Simulation summary

Calculations on triclinic HfS2BrCl (No. 1) with HSE06+D3 yield a mean distance from Cl to its 2 nearest neighbours of 2.587 Å.

With DFT-PBEsol, we obtain for monoclinic VH4O2BrCl (No. 8) (remark: not the ground state) a mean distance from Cl to its 2 nearest neighbours of 2.259 Å and a mean distance from Br to its 2 nearest neighbours of 2.237 Å.

Calculations on monoclinic RbPbSbBr2Cl4 (No. 5) with DFT-HSE06 yield a mean distance from Cl to its 2 nearest neighbours of 2.788 Å and a mean distance from Br to its 2 nearest neighbours of 2.932 Å.

Calculations on orthorhombic Bi4S4Br2ICl (No. 42) with HSE06+D3 yield a mean distance from Cl to its 2 nearest neighbours of 2.761 Å.